rock-salt BaSe (Fm-3m), La on Ba's site, in the growth that favours it most; r²SCAN+rVV10 with HSE06 band edges; energy of defect formation with the Fermi level at the gap centre: -1.00 eV
Ag2SiO3 (P2_12_12_1, orthorhombic), chromium substitutional on silver, 4a site (0.1, 0.13, 0.62), in equilibrium with the host's decomposition products; r²SCAN with HSE06 band edges (remark: further charges may be stable); energy of defect formation with the Fermi level at the gap centre: 4.18 eV